Computed values

Within DFT-r2SCAN, two hydrogen atoms substituting for one oxygen atom in a low-density amorphous InGaZnO4 model (5.24 g/cm³) (site average) (remark: a learned potential made the glass; not checked against measurements) is found to have a lowest single-hop barrier (charge 0, H moves among the metals) of 0.77 eV, a lowest single-hop barrier (charge 0, from two H on metals to one H on metal and a hydroxyl) of 1.64 eV and a lowest single-hop barrier (charge 0, from two H on metals to H2) of 1.33 eV.